When the aqueous oxidation of the Ge-Ge bond of Ge(SiH3)2(OH)-GeH3 (a cluster model of SiGe) by peracetic acid (concerted oxidation with 3 additional explicit waters, etchant concentration 1 mol L⁻¹) is calculated with PBE0-D3(BJ)/SMD//B3LYP-D4 (remark: this method missed its lab check; B3LYP-D4 and ωB97M-V disagree, so the saddle may be misplaced; ωB97M-V's barriers for Ge and SiGe are far above those from measured etch rates), the ΔG‡ at 25 °C (maximum rise in G from the reactants or any prior minimum) is 115.5 kJ mol⁻¹ and the decadic logarithm of the Eyring–Polanyi rate per bond in s⁻¹ at 25 °C with etchant at 1 mol dm⁻³ is -7.4.

When the breaking of the Si-N bond in a cluster model of SiCN, Si(CH3)(NH2)2-NHSiH3, on reaction with H3PO4 in the aqueous phase (extra explicit waters: 3, etchant: 1 M, mechanism: associative, path: alternative to the lowest found) is calculated with ωB97M-V/C-PCM//B3LYP-D4 (remark: this method missed its lab check; ωB97M-V's Si-N barriers are far below those from measured etch rates), the ΔG‡ at 25 °C (maximum rise in G from the reactants or any prior minimum) is 74.4 kJ mol⁻¹.